{"formula": "V3Al2C", "sg": "No. 213", "case": "point defect Cd(Al), 1 in every 8 substituted", "xc": "GGA-PBEsol", "energy of substitution [eV]": 1.20}
{"formula": "(11-20)-oriented SrSnS3 surface", "sg": "No. 148", "case": "10.2 Å slab", "xc": "r²SCAN", "electron affinity (EA) [eV]": 4.61}